DFT results

Ca1 F5 Pt1 (C2/c) by r2SCAN shifted to the HSE06 gap => Abbe coefficient 4.7
monoclinic NaN3 by r2SCAN shifted to the HSE06 gap => Abbe coefficient 31
CsBrCl (I4/mmm) by r2SCAN+rVV10 shifted to the HSE06 gap => Abbe coefficient 6.9
Be2 Cd1 F8 Rb1 (C2/m) by r2SCAN shifted to the HSE06 gap => Abbe coefficient 7.2
C20H6F12O12S4 (P-1) by r2SCAN+rVV10 shifted to the HSE06 gap => Abbe coefficient 7.4
Ba1 Cl4 (P-1) by r2SCAN+rVV10 shifted to the HSE06 gap => Abbe coefficient 18
BeCN2 (I-4m2) by r2SCAN shifted to the HSE06 gap => Abbe coefficient 42
C15H9BrCl2O (P-1) by r2SCAN+rVV10 shifted to the HSE06 gap => Abbe coefficient 7.6
C15H6BrF4N (P-1) by r2SCAN+rVV10 shifted to the HSE06 gap => Abbe coefficient 4.5
C12H11NO6 (P-1) by r2SCAN+rVV10 shifted to the HSE06 gap => Abbe coefficient 7.5
Br2 C12 F8 N2 (P21/c) by r2SCAN+rVV10 shifted to the HSE06 gap => Abbe coefficient 5.1
C9H7N3 (P-1) by r2SCAN+rVV10 shifted to the HSE06 gap => Abbe coefficient 4.4
C12H11BrN2O (P-1) by r2SCAN+rVV10 shifted to the HSE06 gap => Abbe coefficient 6.7
CsLaCuO3 (C2/m) by r2SCAN shifted to the HSE06 gap => Abbe coefficient 9.0
C15H10ClFO (P-1) by r2SCAN+rVV10 shifted to the HSE06 gap => Abbe coefficient 8.5
Al1 Br6 Rb1 (P1) by r2SCAN+rVV10 shifted to the HSE06 gap => Abbe coefficient 9.2
C16H4N2S2F6 (P-1) by r2SCAN+rVV10 shifted to the HSE06 gap => Abbe coefficient 4.7
C19H16N2O4 (P1) by r2SCAN+rVV10 shifted to the HSE06 gap => Abbe coefficient 12
Ca1 Cu2 O3 (Pmmn) by r2SCAN shifted to the HSE06 gap => Abbe coefficient 9.0
C16H10BrFO (P-1) by r2SCAN+rVV10 shifted to the HSE06 gap => Abbe coefficient 6.9
C8H8N2O4 (P-1) by r2SCAN+rVV10 shifted to the HSE06 gap => Abbe coefficient 6.5
C40H26K2O8 (C2/c) by r2SCAN+rVV10 shifted to the HSE06 gap => Abbe coefficient 8.2
C6H6I2N2O (P-1) by r2SCAN+rVV10 shifted to the HSE06 gap => Abbe coefficient 9.9
C8H6N2O2 (P-1) by r2SCAN+rVV10 shifted to the HSE06 gap => Abbe coefficient 5.0
SrCu2O3 (Cmmm) by r2SCAN shifted to the HSE06 gap => Abbe coefficient 8.2
C28H26N4O4 (P-1) by r2SCAN+rVV10 shifted to the HSE06 gap => Abbe coefficient 11
C15H18N2O5 (P-1) by r2SCAN+rVV10 shifted to the HSE06 gap => Abbe coefficient 8.5
CsRbAs2S4 (C2) by r2SCAN+rVV10 shifted to the HSE06 gap => Abbe coefficient 7.1